When a lone Mo ad-atom on Rh(100) is calculated with r2SCAN+rVV10 (remark: this method missed its lab check on barriers; the program warned about an electronic state), the hopping diffusion barrier in the easiest direction is 1.274 eV and the barrier for exchange with a surface atom is 0.941 eV.
When Ge–H bond cleavage in Ge(OH)3-H by H2O in aqueous solution (3 further explicit waters, in pure water, associative path) is calculated with DLPNO-CCSD(T)/CBS//B3LYP-D4 plus ωB97M-V/SMD solvation (remark: this method missed its lab check), the Gibbs energy of the reactant complex relative to the separated reactants (25 °C) is 15.9 kJ/mol, the Gibbs energy of the intermediate relative to the separated reactants (adduct, 25 °C) is 99.6 kJ/mol, the Gibbs energy of the second transition state relative to the separated reactants (Ge-H breaks and H transfer, 25 °C) is 160.9 kJ/mol and the Gibbs energy of the product complex relative to the separated reactants (25 °C) is 2.5 kJ/mol.
When the gas-phase dissociative ionization e⁻ + TaCl4I → TaCl4⁺ + I + 2 e⁻ is calculated with CCSD(T)//ωB97X-D3(BJ) (remark: not checked against measurements), the thermochemical threshold energy at 0 K is 9.24 eV.
We ran r2SCAN+rVV10 on the reaction [C4H7O]* + Mo(PhEt)2 → [C4H7O]Mo(PhEt)* + PhEt (Mo(PhEt)2 = bis(ethylbenzene)molybdenum) at a full inhibitor layer of butanal (bound by butanal → C4H7O* + ½ H2; 4.0 per nm²) on bare W(110) slab (1.48 nm² cell) (remark: not checked against measurements) and found that its reaction energy (from the separated reactants to the adsorbed products) is 0.49 eV.
We ran RPBE//rev-vdW-DF2 on atomic B adlayer on Pt(111) (1.29 nm² cell) and found that its mean formation energy per adsorbate (0.8 per nm², against BH3(g) and H2(g)) is -1.77 eV and its mean formation energy per adsorbate (2.3 per nm², against BH3(g) and H2(g)) is -1.77 eV.
When an isolated B⁰–Pd⁰ atom pair (lowest electronic state found, head-on collision, by centre-of-mass energy) is calculated with scalar-relativistic ωB97M-V (remark: not checked against measurements), the distance of closest approach (at 1000 eV) is 0.3849 Å and the distance of closest approach (at 3000 eV) is 0.245 Å.
We ran ωB97M-V without VV10//ωB97X-D3(BJ) on gaseous BeCl (name: beryllium monochloride) and found that its dipole moment is 1.08 D.
When (cyclopentadienyl)trimethoxohafnium adsorbed on β-Si3N4(0001) with 6.0 OH and 6.0 NH per nm² (1.50 nm² cell) is calculated with transition-state theory on rev-vdW-DF2//r2SCAN+rVV10 (remark: not checked against measurements; the slab has a lower form), the Arrhenius activation energy of molecular desorption (250 °C) is 0.96 eV, the log10 of the rate constant of molecular desorption in s⁻¹ (150 °C) is 10.4 and the log10 of the rate constant of molecular desorption in s⁻¹ (250 °C) is 12.6.
When Ba-substituted Ruddlesden-Popper Sr2TiO4 (2 Ba on Sr sites per 4 f.u.) (lowest arrangement found, stress-free, space group Pmma, the ideal Ruddlesden-Popper cell's axes a ≤ b) is calculated with LDA (remark: not checked against measurements), the lattice constant a is 3.864 Å, the lattice constant b is 3.864 Å, the lattice constant c is 12.566 Å, the volume per formula unit is 93.79 Å³ and the mean bond angle at the anions that join octahedra is 179.1 degrees.
When an isolated [2-1-10] nanowire with a diameter of 0.98 nm, made of hexagonal Co in #194 (18 atoms per repeat) is calculated with RPBE on rescaled PBEsol geometries (remark: a lower magnetic state may have been missed), the density of states at the Fermi level is 1.05 states/(eV atom).
We ran transition-state theory with Eckart tunneling on r2SCAN-D4//ωB97X-D3(BJ) on the gas-phase silylation Rh(acac)(cod) + SiH4 → Rh(SiH3)(cod) + Hacac (Hacac: acetylacetone (enol), acac: acetylacetonate, cod: 1,5-cyclooctadiene) (remark: not checked against measurements) and found that its log10 of the rate constant in cm³ molecule⁻¹ s⁻¹ (100 °C, high-pressure limit) is -26.8, its log10 of the rate constant in cm³ molecule⁻¹ s⁻¹ (200 °C, high-pressure limit) is -22.7, its log10 of the rate constant in cm³ molecule⁻¹ s⁻¹ (300 °C, high-pressure limit) is -20.7 and its log10 of the rate constant in cm³ molecule⁻¹ s⁻¹ (400 °C, high-pressure limit) is -19.4.
We ran r2SCAN+rVV10 on the added Mo atom (originally bonded to 4 Mo) carrying 2 hfac on Mo(110) + adatom (1.75 nm² cell) (remark: a state may be metastable) and found that its Bader charge of the Mo atom is 1.29 e, its total Bader charge of the ligands is -4.40 e, its outward displacement of the Mo atom is 0.22 Å, its length of the Mo atom's shortest bond to the surface is 2.57 Å and its number of the Mo atom's remaining bonds to the surface is 2.